Calculated properties

At the GGA-PBEsol level, La4RuZn2 (C2/m) shows a calculated band gap of 0.0 eV. According to PBEsol+U, half-Heusler HoNiBi has a calculated band gap of 0.0 eV. At the r²SCAN level, Co₂Ni₃PtSi₆ (No. 6) shows a calculated band gap of 0.0 eV. At the HSE06 level, the (11-20) surface of PdCuSn2 (P-3m1) (6.1 Å film) shows a calculated band gap of 0.0 eV. At the r²SCAN+rVV10 level, a 2D slab of Ge₂SbSe₃ (No. 11) (2-layer stack) shows a calculated band gap of 0.0 eV. At the PBEsol+DMFT level, YCrFeCoC (No. 47) shows a calculated band gap of 0.0 eV. According to BEEF-vdW, the (100) surface of Ni₅Sn (No. 65) (3.7 Å thick) has a calculated band gap of 0.0 eV. According to rSCAN, InPS₂Se₂ (No. 5) has a calculated band gap of 2.2 eV. At the HSE06 level, a (10-10) film of Ca6PdBi2 (about 7 Å thick (on the ordered crystal's own axes), with Y for the outermost Ca) shows a calculated band gap of 0.0 eV. At the HSE06@PBE level, ordered Ba₀.₅Ca₀.₅PbSn₂O₆ (No. 123) shows a calculated band gap of 3.1 eV. At the HISS level, the (110) surface of ZrMoO4 (I41/amd) (3.5 Å film) shows a calculated band gap of 3.0 eV. At the HSE06 level, the (110) surface of Co₄Pt (No. 87) (8.0 Å thick) shows a calculated band gap of 0.0 eV. According to HISS, the (101) surface of Hf2Co2Au (P4/mbm) (10.2 Å film) has a calculated band gap of 0.0 eV. At the r²SCAN+D3(BJ)-ATM level, the (010) surface of Sr₂ScBiO₆ (No. 14) (11.6 Å thick) shows a calculated band gap of 1.6 eV. According to HSE06+D3(BJ), Sb4As2S3Se6 (P-1) has a calculated band gap of 0.5 eV. According to HSE06, the (010) surface of CaHOAt (No. 12) (10.4 Å thick) has a calculated band gap of 4.1 eV. According to LDA, Ir₄Ni₂Pd₃ (No. 71) has a calculated band gap of 0.0 eV. At the HSEsol+SOC level, the (100) surface of CaTi₂Ir₂ (No. 139) (8.4 Å thick) shows a calculated band gap of 0.0 eV. According to HISS, the (100) surface of NaAg₂AsO₄ (No. 121) (9.9 Å thick) has a calculated band gap of 2.8 eV. At the HSE06 level, La₄Hf₂TiO₁₂ (No. 148) shows a calculated band gap of 4.6 eV. At the r²SCAN level, Y₃Pd₄Ga₄ (No. 71) shows a calculated band gap of 0.0 eV. According to LDA, Pt₃Zn₂ (No. 123) has a calculated band gap of 0.0 eV. At the r²SCAN level, Ta₂V (No. 123) shows a calculated band gap of 0.0 eV. According to HISS, the (110) surface of AuAg₆Zn₂ (No. 12) (11.4 Å thick) has a calculated band gap of 0.0 eV. According to OFR2, ScIrCoIn (No. 216) has a calculated band gap of 0.0 eV. According to r²SCAN+SOC, the (110) surface of Ti₄IrRh (No. 123) (8.6 Å thick) has a calculated band gap of 0.0 eV. According to r²SCAN+D3(BJ), a 2D slab of SnZrBr₆ (No. 12) (2-layer stack) has a calculated band gap of 2.0 eV. At the HSE06 level, the (100) surface of MoCr₄ (No. 87) (16.1 Å thick) shows a calculated band gap of 0.0 eV. According to r²SCAN+D3(BJ)-ATM, the (11-20) surface of La2LuScO6 (P-6m2) (3.8 Å film) has a calculated band gap of 3.5 eV. According to r²SCAN, the (10-11) surface of Y2Hf2Ir3 (R-3m) (3.9 Å film) has a calculated band gap of 0.0 eV. At the r²SCAN level, the (101) surface of Ti4CoSn (P4/mcc) (6.0 Å film) shows a calculated band gap of 0.0 eV. At the HSEsol level, the (110) surface of GdCu (Pm-3m) (14.6 Å film) shows a calculated band gap of 0.0 eV.